| crystal | system | method | remark | log10 of the backward rate constant in site⁻¹ s⁻¹ at 300 °C and unit coverages |
|---|---|---|---|---|
| hydrogen loss from adsorbed H2O2 (H2O2* → OOH* + H*) on the Rh(111) slab carrying 1.9 preadsorbed C5H4Me groups per nm² | in-plane cell area 1.57 nm² | harmonic transition-state theory on RPBE//rev-vdW-DF2 | an adsorbed state may be short-lived | 7.3 |
| the reaction HCOOH* → COOH* + H* on Ru(10-15) precovered with 1.2 dmbd per nm² | 1.69 nm² cell, dmbd: 2,3-dimethylbutadiene | harmonic transition-state theory on rev-vdW-DF2 | this method missed its lab check on clean surfaces' barriers | 2.4 |